{"formula": "methylated amorphous SiO2 with 2.8 Si-CH3/nm² and 1.4 OH/nm² (model of SiOCH)", "case": "reaction O-H* + MoCl5 → O-MoCl4* + HCl at a full inhibitor layer of bis(dimethylamino)dimethylsilane (bound by SiMe2(NMe2)2 + H* → SiC4H12N* + C2H7N; 0.7 per nm²), A = 1.45 nm², P = 10 Pa", "xc": "transition-state theory on rev-vdW-DF2//r2SCAN+rVV10", "remark": "not checked against measurements; its electronic state is in doubt; one patch of a glass that a learned potential made; the adsorbed precursor is ionized, so this holds only at about one per cell; the slab may have a lower form; with estimated vibrations", "Arrhenius activation energy for reaction from the adsorbed state (400 °C) [eV]": 2.15, "decadic logarithm of the rate coefficient in s⁻¹ for reaction out of the adsorbed state at 400 °C": -4.3}